Calculated properties

At the PBE+U level, SrNi2As2O8 (R-3) shows an enthalpy of formation of -1.9 eV per atom.
According to LAK, HfWV$_{2}$Si$_{4}$ (No. 6) (remark: doubtful: it includes the strain energy of another functional's geometry) has an enthalpy of formation of -0.3 eV per atom.
At the PET-OMat-S+D3(BJ) (machine-learned potential) level, ordered AlSe$_{0.5}$S$_{0.5}$ (No. 187) shows an enthalpy of formation of -0.8 eV per atom.
According to r²SCAN, PtTe (No. 194) (remark: doubtful: it includes the strain energy of another functional's geometry) has an enthalpy of formation of -0.2 eV per atom.
At the PBEsol level, Au$_{4}$PbGeP$_{4}$ (No. 38) (remark: doubtful: it includes the strain energy of another functional's geometry) shows an enthalpy of formation of -0.1 eV per atom.
At the MACE-MPA-0 (machine-learned potential) level, Lu3La3Ga2O10 (Fmm2) shows an enthalpy of formation of -2.9 eV per atom.
At the MACE-MPA-0 (machine-learned potential) level, Te$_{2}$SnO$_{6}$ (No. 14) shows an enthalpy of formation of -1.4 eV per atom.
At the SCAN level, Li$_{3}$NbO$_{8}$ (No. 121) (remark: doubtful: it includes the strain energy of another functional's geometry) shows an enthalpy of formation of -1.6 eV per atom.
According to PBE+D3(BJ), AgBiSe$_{2}$ (No. 156) has an enthalpy of formation of -0.1 eV per atom. In the lab, AgBiSe2 (P-3m1) shows a formation enthalpy of -94.1 kJ/mol (298 K, EMF).
According to r²SCAN, HfWO$_{5}$ (No. 31) (remark: doubtful: it includes the strain energy of another functional's geometry) has an enthalpy of formation of -2.9 eV per atom.
According to r²SCAN+D3(BJ), CaMg$_{2}$Bi$_{2}$ (No. 164) has an enthalpy of formation of -0.7 eV per atom.
At the SevenNet-l3i5+D3(BJ) (machine-learned potential) level, ordered Zr$_{0.25}$Ti$_{0.75}$O$_{2}$ (No. 1) shows an enthalpy of formation of -3.1 eV per atom.